[r²SCAN+rVV10] clean Mo(110), O atom (bonded to C, and to 3 Mo of the surface) of intact adsorbed Ru(acac)3, coverage 0.65 per nm² (remark: partly dissociated, with a bond stretched by over 18%; at best metastable, as a reacted form is lower): internuclear distance of the oxygen-carbon bond = 1.40 Å, shortest adsorbate–surface O–Mo distance = 2.09 Å, longest O–Mo(surf) bond length = 2.23 Å, height along the surface normal, measured from the adsorbate-free slab's topmost heavy atom = 1.4 Å
[RPBE] isolated Sn adatom on W(100) (remark: the same calculation in r2SCAN+rVV10 missed its lab check on metal adatoms): adatom adsorption energy E_ads (gas-phase atom as zero, negative if bound) = -4.544 eV